{"formula": "(001)-oriented polar orthorhombic Hf0.5Zr0.5O2 (space group Pca2_1) between short-circuited (110)-oriented tungsten electrodes", "case": "8 cation planes thick, ordered alloy, bcc W strained to fit the film, abrupt single-domain model, polarization counted from cubic fluorite, with Y in place of all the outermost cations and 1/2 O removed for each outermost cation at its top interface, polarized away from the top interface", "xc": "PBEsol on r²SCAN+rVV10 geometries", "remark": "not checked against measurements", "Ez in the film (+z along the out-of-plane polarization) [MV/cm]": -3.5}
{"formula": "short-circuited thin-film capacitor of (001)-oriented P4mm BaTiO3 contacted by the SrO planes of two SrRuO3(001) electrodes", "case": "17 cation planes thick, ending in TiO2, cubic perovskite SrRuO3 strained to fit the film, abrupt single-domain model, with Hf in place of all the outermost cations at its top interface, polarized toward the top interface", "xc": "PBEsol on r²SCAN+rVV10 geometries", "remark": "not checked against measurements; a band edge may be pinned at the Fermi level", "Ez in the film (+z along the out-of-plane polarization) [MV/cm]": -2.2}